Computed values

## a-GaZnO (Ga:Zn = 1:5), Zn atom (bonded to 4 O; 3.75 Å from the defect) at an O vacancy holding one H (charge +1; as H on metal; the missing O was bonded to 1 Ga and 2 Zn; nearest metals Ga at 1.8 Å, Zn at 1.9 Å, Zn at 2.4 Å, Zn at 3.3 Å and Zn at 3.6 Å)
r²SCAN results
remark: such values missed their lab check; a learned potential made the glass
⁶⁷Zn NQCC (C_Q): 26.5 MHz
asymmetry η$_{Q}$ of the quadrupole coupling tensor: 0.44